First-principles data

When a (100)-oriented BaFeRhAs$_2$ surface (space group I$\bar{4}$m2) (6.0 Å thick layer) is calculated with WC, the N(E) within ~0.2 eV of E$_F$ is 0.648 states/eV per atom, the spin polarization near the Fermi level is -33.97 % and the maximum site-projected spin moment is 2.184 μ_B. When a 2D form of HgSe (space group Pnma) (3-layer slab) is calculated with r2SCAN+D3(BJ), the VBM depth below vacuum is 5.28 eV. Measurements on HgSe (F-43m) find an ionisation energy of 5.8 eV (photoelectric threshold).